According to r²SCAN, V_O near the a-HfO<sub>2</sub>/a-In<sub>2</sub>O<sub>3</sub> interface (site with 2 Hf and 2 In neighbors in amorphous In<sub>2</sub>O<sub>3</sub>, 0.3 Å away from interface 2) (remark: one site in one model; one charge is only metastable; the defect moves or rebonds away from this site; not converged with the cell's size; a lower structure may be missing; the same calculation in HSE06 missed its lab check) has a transition level above valence band of amorphous In2O3 (+2/0) of 2.66 eV.